DFT results

VB, thin film exposing the (001) face, about 9 Å thick, with W for the outermost V by DFT-PBEsol -> work function Φ 4.39 eV
Al6ThLu in P-6m2, (11-20) face, 9.4 Å film by DFT-PBEsol -> work function Φ 3.82 eV
Ti2ZrC3 in P-3m1, (10-10) face, 8.2 Å film by DFT (r2SCAN) -> work function Φ 4.06 eV
C11b NbSi2, (001) face, 4.1 Å film by DFT-PBE -> work function Φ 4.34 eV [experiment: NbSi2 (P6222): work function 4.34 eV]
AgCa2Si, thin film exposing the (010) face, about 8 Å thick (on the ordered crystal's own axes), with Au for the outermost Ag by DFT (LDA) -> work function Φ 3.03 eV
Pb3SiC2, isolated sheet by DFT-PBEsol (remark: doubtful) -> work function Φ 4.61 eV
CoB in Pnma, (010) face, 7.6 Å film by WC -> work function Φ 5.22 eV
NbMoS4 in C2/m, sheet, 1 layer by PBE+D3(BJ) -> work function Φ 6.00 eV
FeB4 in Pnnm, (001) face, 7.5 Å film by DFT (r2SCAN) (remark: doubtful) -> work function Φ 5.43 eV
Pt3Sc2Si2, thin film exposing the (010) face, about 9 Å thick, with Zr for the outermost Sc by DFT-PBEsol -> work function Φ 4.11 eV
MnP-type PtSi, (100) face, 11.2 Å film by DFT-PBEsol -> work function Φ 5.05 eV [experiment: PtSi (Pnma): work function 5.4 eV (300 K)]
Ga3Fe in P42/mnm, (001) face, 6.6 Å film by DFT-PBE (remark: doubtful) -> work function Φ 4.29 eV
ordered YAlGe0.5Si0.5 in Amm2, (010) face, 4.0 Å film by DFT-PBEsol -> work function Φ 3.67 eV
Nb, (110) face, 11.7 Å film by revPBE -> work function Φ 4.40 eV [experiment: work function 4.33 eV ((110) face, photoelectric)]
CsCl-type RhFe, (110) face, 17.0 Å film by optB88-vdW -> work function Φ 4.77 eV
CuNiCo in Imm2, (100) face, 3.7 Å film by DFT-PBEsol -> work function Φ 4.51 eV
Si2CGe in R3m, (11-20) face, 5.3 Å film by DFT-PBEsol -> work function Φ 5.03 eV
VTa2C3 in Immm, (010) face, 4.4 Å film by DFT (r2SCAN) -> work function Φ 3.43 eV
orthorhombic NiGe in Pnma, (100) surface, 5.3 Å film by DFT-PBEsol -> work function Φ 4.52 eV
FeMnP2Te6 in R3, isolated sheet, 2 layers by HSEsol (remark: doubtful: this k-mesh is coarse for a metal) -> work function Φ 5.01 eV
SnCa in Cmcm, (010) face, 5.7 Å film by DFT (LDA) -> work function Φ 2.74 eV
ordered FeS0.5Te0.25Se0.25, isolated sheet by DFT (LDA) (remark: doubtful) -> work function Φ 4.82 eV
Al2CuMg, thin film exposing the (001) face, about 11 Å thick, with Ga for the outermost Al by DFT (LDA) -> work function Φ 4.60 eV
MoGeSi in I4mm, (100) face, 8.2 Å film by DFT-PBE -> work function Φ 4.71 eV
FeSi-type CrSi, (001) face, 4.5 Å film by DFT-PBE -> work function Φ 4.55 eV [experiment: CrSi (P213): work function 3.47 eV (298 K)]
ordered TiGa0.5Al0.5 in Pmmm, (110) face, 6.9 Å film by RPBE -> work function Φ 4.17 eV
Cs in P63/mmc, (0001) surface, 13.2 Å film by DFT-PBE -> work function Φ 2.11 eV [experiment: Cs (Im-3m): work function 1.94 eV (approximate, photoelectric threshold)]
SnZrSe2Te2 in Pm, isolated sheet, 2 layers by PBE+D3(BJ) (remark: doubtful) -> work function Φ 5.39 eV
NiCoB2 in Amm2, (010) face, 5.8 Å film by DFT-PBE -> work function Φ 4.92 eV
Mo4W3 in C2/m, (001) face, 15.7 Å film by DFT-PBE -> work function Φ 3.80 eV
Cr, thin film exposing the (111) face, about 11 Å thick, with Fe for the outermost Cr by DFT-PBEsol (remark: doubtful) -> work function Φ 4.35 eV
CuY, thin film exposing the (110) face, about 7 Å thick, with Sc for the outermost Y by DFT-PBE -> work function Φ 3.45 eV